Relaxed structures from a DFT study of interstitial B at the coincidence interface of Si-terminated CoSi2(111) with Si-terminated 3C-SiC(111)

They can include metastable forms and reference structures, such as a clean host or a free molecule. Learned potentials proposed many of the starting structures, and made any amorphous part.

A slab (C52Co36Si124, net moment 1 μB), relaxed in r2SCAN with the first 53 atoms held:
212
Lattice="11.2757 0 0 -5.6379 9.765 0 0 0 33.52" pbc="T T F"
Si 0.004 0 13.895
Si 6.061 1.487 14.012
Si 0.769 2.977 14.017
Si 3.901 3.776 14.012
Si 6.963 4.503 14.012
Si -1.332 5.278 14.03
Si 1.738 5.97 14.03
Si -3.438 7.615 14.017
Si -0.395 8.283 14.03
Si 2.681 8.939 14.017
Si 2.999 0.852 14.07
Si 9.044 2.168 14.07
Si 4.882 6.745 14.07
C 9.593 0.386 14.632
C 1.181 1.268 14.632
C -0.994 3.494 14.591
C 2.13 4.197 14.561
C -3.062 5.826 14.561
C 3.115 7.154 14.591
C 6.151 8.112 14.632
C -2.11 8.883 14.591
C 0.944 9.508 14.561
C 4.352 2.074 14.696
C 7.309 2.729 14.696
C 5.264 4.963 14.696
C 0.004 6.51 14.671
Si 5.642 3.255 16.244
Si 0.004 0 16.348
Si -1.45 3.329 16.417
Si 2.08 3.745 16.365
Si -3.429 6.095 16.365
Si 3.485 6.842 16.417
Si -2.024 9.36 16.417
Si 1.361 9.69 16.365
Si 0.004 6.51 16.596
Co 0.56 2.131 16.913
Co 3.724 2.077 16.869
Co 7.621 2.183 16.869
Co 5.58 5.505 16.869
Co -4.067 8.218 16.913
Co 3.518 9.182 16.913
Co -1.726 5.23 17.536
Co 1.977 5.653 17.536
Co -0.24 8.648 17.536
Si 2.005 0.775 17.835
Si 9.608 1.346 17.835
Si 5.312 7.645 17.835
Si 5.624 1.184 17.851
Si 0.259 4.25 17.872
Si 3.857 4.306 17.851
Si 7.444 4.276 17.851
Si -2.081 7.419 17.872
Si 1.834 7.861 17.872
Si 0 -0.001 6.504
Si 3.038 0.752 6.504
Si 6.075 1.502 6.512
Si 9.11 2.252 6.503
Si 0.878 3.01 6.503
Si 3.915 3.759 6.513
Si 6.947 4.51 6.514
Si -1.297 5.26 6.5
Si 1.74 6.007 6.501
Si 4.777 6.759 6.506
Si -3.461 7.508 6.505
Si -0.428 8.264 6.5
Si 2.599 9.009 6.505
C 9.539 0.496 7.092
C 1.301 1.254 7.091
C 4.338 2.002 7.103
C 7.378 2.755 7.103
C -0.861 3.506 7.087
C 2.179 4.26 7.102
C 5.214 5.01 7.108
C -3.025 5.757 7.105
C 0.007 6.51 7.09
C 3.041 7.258 7.092
C 6.081 8.011 7.093
C -2.161 8.764 7.091
C 0.869 9.514 7.103
Si 9.539 0.494 8.994
Si 1.301 1.259 8.994
Si 4.335 2.005 9.007
Si 7.377 2.75 9.007
Si -0.864 3.506 8.991
Si 2.174 4.265 9.006
Si 5.214 5.011 9.01
Si -3.023 5.756 9.007
Si 0.005 6.51 8.994
Si 3.041 7.258 8.994
Si 6.085 8.012 8.995
Si -2.161 8.765 8.994
Si 0.865 9.511 9.006
C 4.766 0.251 9.623
C 7.804 0.992 9.617
C -0.442 1.754 9.595
C 2.599 2.514 9.616
C 5.642 3.255 9.615
C 8.683 3.998 9.622
C 0.434 4.76 9.608
C 3.479 5.516 9.624
C 6.523 6.261 9.618
C -1.724 7.013 9.61
C 1.305 7.757 9.61
C 4.345 8.502 9.597
C -3.89 9.274 9.596
Si 4.756 0.255 11.525
Si 7.802 0.972 11.515
Si -0.453 1.754 11.487
Si 2.584 2.526 11.515
Si 5.642 3.255 11.508
Si 8.683 3.988 11.525
Si 0.426 4.761 11.507
Si 3.487 5.523 11.525
Si 6.54 6.268 11.516
Si -1.721 7.02 11.508
Si 1.308 7.75 11.508
Si 4.352 8.493 11.488
Si -3.887 9.284 11.487
C 0.004 0 12.04
C 3.019 0.794 12.146
C 6.059 1.499 12.123
C 9.085 2.214 12.146
C 0.829 3.007 12.113
C 3.913 3.772 12.123
C 6.954 4.494 12.123
C -1.302 5.266 12.13
C 1.734 6.001 12.131
C 4.822 6.758 12.146
C -3.442 7.547 12.114
C -0.42 8.263 12.131
C 2.625 8.977 12.113
Si 0.156 2.147 19.307
Si 3.743 2.143 19.3
Si 7.536 2.188 19.297
Si 5.608 5.453 19.302
Si -3.868 8.561 19.31
Si 3.696 8.832 19.326
Si 1.831 5.389 19.686
Si -1.957 5.476 19.68
Si 0.026 8.718 19.684
Co 1.924 0.967 20.091
Co 5.668 1.147 20.133
Co 9.466 1.216 20.069
Co 3.752 4.303 20.096
Co 7.441 4.35 20.141
Co 5.504 7.613 20.1
Co -0.078 4.306 20.156
Co 1.902 7.605 20.178
Co -1.917 7.657 20.168
Si 11.266 0.007 20.925
Si 7.572 0.078 20.939
Si 1.881 3.173 20.925
Si 3.791 0.049 20.999
Si 5.603 3.272 20.962
Si 9.315 3.289 21.015
Si -0.028 6.52 21.017
Si 3.75 6.466 20.985
Si 7.415 6.547 20.952
Si 9.403 1.127 22.345
Si 1.871 1.059 22.441
Si 3.744 4.339 22.434
Si 5.626 1.104 22.474
Si -0.02 4.335 22.479
Si 7.473 4.354 22.471
Si -1.91 7.625 22.479
Si 1.861 7.602 22.505
Si 5.604 7.612 22.456
Co 7.561 0.044 23.243
Co 1.886 3.258 23.2
Co 5.587 3.281 23.242
Co 3.738 6.474 23.243
Co 7.499 6.524 23.247
Co 3.757 0.012 23.265
Co 11.214 0.04 23.253
Co 9.366 3.245 23.32
Co -0.04 6.508 23.285
Si 0.068 2.219 23.978
Si 3.74 2.176 24.037
Si 7.41 2.224 23.991
Si -1.912 5.437 24.026
Si 1.868 5.419 24.047
Si 5.608 5.437 24.049
Si 3.747 8.591 23.978
Si -3.785 8.706 24.036
Si 0.009 8.701 24.052
Co 9.38 1.117 24.745
Si 1.88 3.245 25.526
Si -3.755 6.508 25.546
Si 3.744 6.503 25.549
Si 3.748 0.012 25.556
Si 5.607 3.249 25.551
Si -0.03 6.507 25.567
Si -5.57 9.744 25.579
Si 1.786 9.743 25.577
Si -1.895 3.494 25.652
Co 3.747 8.746 26.235
Co -0.104 2.167 26.254
Co 3.744 2.181 26.32
Co 7.593 2.166 26.265
Co 1.845 5.439 26.357
Co 5.654 5.447 26.354
Co -3.768 8.637 26.35
Co -0.011 8.641 26.37
Si 5.563 7.623 26.947
Si 1.851 1.104 26.96
Si 5.639 1.103 26.972
Si 0.118 4.252 26.989
Si 7.376 4.256 26.995
Si 3.747 4.354 26.967
Si 1.932 7.618 26.956
Si -1.891 7.734 27.028
Si 9.387 1.033 27.17

A slab (BC52Co36Si124, net moment 12.7 μB), relaxed in r2SCAN with the first 53 atoms held:
213
Lattice="11.2757 0 0 -5.6379 9.765 0 0 0 33.52" pbc="T T F"
Si 0.004 0 13.895
Si 6.061 1.487 14.012
Si 0.769 2.977 14.017
Si 3.901 3.776 14.012
Si 6.963 4.503 14.012
Si -1.332 5.278 14.03
Si 1.738 5.97 14.03
Si -3.438 7.615 14.017
Si -0.395 8.283 14.03
Si 2.681 8.939 14.017
Si 2.999 0.852 14.07
Si 9.044 2.168 14.07
Si 4.882 6.745 14.07
C 9.593 0.386 14.632
C 1.181 1.268 14.632
C -0.994 3.494 14.591
C 2.13 4.197 14.561
C -3.062 5.826 14.561
C 3.115 7.154 14.591
C 6.151 8.112 14.632
C -2.11 8.883 14.591
C 0.944 9.508 14.561
C 4.352 2.074 14.696
C 7.309 2.729 14.696
C 5.264 4.963 14.696
C 0.004 6.51 14.671
Si 5.642 3.255 16.244
Si 0.004 0 16.348
Si -1.45 3.329 16.417
Si 2.08 3.745 16.365
Si -3.429 6.095 16.365
Si 3.485 6.842 16.417
Si -2.024 9.36 16.417
Si 1.361 9.69 16.365
Si 0.004 6.51 16.596
Co 0.56 2.131 16.913
Co 3.724 2.077 16.869
Co 7.621 2.183 16.869
Co 5.58 5.505 16.869
Co -4.067 8.218 16.913
Co 3.518 9.182 16.913
Co -1.726 5.23 17.536
Co 1.977 5.653 17.536
Co -0.24 8.648 17.536
Si 2.005 0.775 17.835
Si 9.608 1.346 17.835
Si 5.312 7.645 17.835
Si 5.624 1.184 17.851
Si 0.259 4.25 17.872
Si 3.857 4.306 17.851
Si 7.444 4.276 17.851
Si -2.081 7.419 17.872
Si 1.834 7.861 17.872
Si 0.004 0 6.501
Si 3.04 0.754 6.501
Si 6.074 1.503 6.508
Si 9.109 2.253 6.501
Si 0.873 3.01 6.5
Si 3.908 3.757 6.509
Si 6.944 4.505 6.509
Si -1.298 5.259 6.496
Si 1.739 6.008 6.496
Si 4.776 6.759 6.501
Si -3.462 7.508 6.5
Si -0.429 8.263 6.495
Si 2.601 9.013 6.5
C 9.542 0.498 7.092
C 1.304 1.256 7.092
C 4.339 2.004 7.105
C 7.377 2.752 7.105
C -0.865 3.507 7.09
C 2.173 4.26 7.101
C 5.21 5.009 7.105
C -3.029 5.756 7.101
C 0.004 6.51 7.09
C 3.039 7.259 7.09
C 6.079 8.011 7.092
C -2.162 8.764 7.09
C 0.868 9.514 7.101
Si 9.54 0.494 8.995
Si 1.302 1.26 8.995
Si 4.335 2.006 9.008
Si 7.377 2.749 9.008
Si -0.865 3.507 8.993
Si 2.172 4.265 9.006
Si 5.213 5.011 9.008
Si -3.024 5.756 9.006
Si 0.004 6.51 8.994
Si 3.039 7.259 8.993
Si 6.083 8.011 8.995
Si -2.162 8.764 8.993
Si 0.864 9.51 9.006
C 4.766 0.251 9.622
C 7.804 0.991 9.616
C -0.442 1.755 9.595
C 2.599 2.515 9.616
C 5.642 3.255 9.615
C 8.682 3.999 9.622
C 0.433 4.761 9.608
C 3.478 5.516 9.622
C 6.522 6.26 9.616
C -1.726 7.013 9.608
C 1.304 7.757 9.608
C 4.344 8.502 9.595
C -3.891 9.274 9.595
Si 4.756 0.255 11.525
Si 7.802 0.972 11.515
Si -0.453 1.754 11.487
Si 2.584 2.526 11.515
Si 5.642 3.255 11.508
Si 8.683 3.988 11.525
Si 0.425 4.761 11.507
Si 3.487 5.523 11.525
Si 6.54 6.268 11.515
Si -1.722 7.02 11.507
Si 1.308 7.75 11.507
Si 4.352 8.493 11.487
Si -3.887 9.284 11.487
C 0.004 0 12.039
C 3.018 0.794 12.144
C 6.059 1.499 12.122
C 9.085 2.214 12.144
C 0.829 3.008 12.112
C 3.913 3.772 12.122
C 6.954 4.495 12.122
C -1.302 5.266 12.13
C 1.734 6.001 12.13
C 4.822 6.758 12.145
C -3.442 7.547 12.112
C -0.421 8.263 12.13
C 2.625 8.976 12.112
Si 0.157 2.148 19.309
Si 3.746 2.144 19.301
Si 7.542 2.188 19.296
Si 5.612 5.454 19.303
Si -3.868 8.561 19.308
Si 3.7 8.832 19.325
Si 1.841 5.39 19.687
Si -1.946 5.48 19.682
Si 0.037 8.727 19.684
Co 1.928 0.966 20.093
Co 5.675 1.154 20.139
Co 9.47 1.212 20.067
Co 3.759 4.301 20.102
Co 7.45 4.352 20.134
Co 5.507 7.613 20.099
Co -0.067 4.308 20.154
Co 1.911 7.607 20.177
Co -1.908 7.665 20.161
Si 11.272 0.004 20.929
Si 7.577 0.078 20.944
Si 1.889 3.172 20.929
Si 3.8 0.056 21.002
Si 5.613 3.277 20.968
Si 9.325 3.286 21.009
Si -0.019 6.525 21.012
Si 3.758 6.467 20.988
Si 7.421 6.55 20.951
Si 9.411 1.126 22.343
Si 1.875 1.063 22.447
Si 3.748 4.342 22.442
Si 5.633 1.112 22.48
Si -0.01 4.336 22.475
Si 7.477 4.354 22.464
Si -1.902 7.636 22.474
Si 1.869 7.609 22.507
Si 5.61 7.616 22.459
Co 1.889 3.261 23.207
Co -3.765 6.526 23.244
Co 3.745 6.478 23.248
Co 3.763 0.021 23.266
Co 7.563 0.048 23.25
Co 11.224 0.043 23.261
Co 9.372 3.246 23.314
Co 5.597 3.289 23.251
Co -0.032 6.512 23.273
Si 0.073 2.225 23.988
Si 7.418 2.232 24.001
Si -1.9 5.442 23.991
Si 1.871 5.421 24.044
Si 5.62 5.442 24.05
Si 3.754 8.589 23.993
Si -3.77 8.71 24.038
Si 3.748 2.185 24.058
Si 0.008 8.704 24.051
Co 9.386 1.089 24.737
Si 1.874 3.265 25.539
Si -3.744 6.524 25.536
Si -0.036 6.52 25.549
Si 3.752 0.024 25.551
Si 5.624 3.27 25.566
Si -1.889 3.433 25.6
Si 3.748 6.509 25.561
Si -5.552 9.762 25.597
Si 1.778 9.762 25.594
Co -0.099 2.208 26.261
Co 3.748 2.195 26.345
Co 7.599 2.208 26.272
B -1.893 5.48 26.33
Co 1.824 5.451 26.346
Co 5.681 5.46 26.346
Co -3.727 8.641 26.349
Co 3.752 8.76 26.261
Co -0.044 8.643 26.363
Si 5.588 7.634 26.948
Si 1.841 1.119 26.975
Si 5.661 1.117 26.986
Si -0.011 4.354 26.988
Si 3.75 4.386 26.972
Si 7.517 4.361 26.992
Si -1.887 7.529 27.024
Si 1.916 7.63 26.952
Si 9.391 1.07 27.155
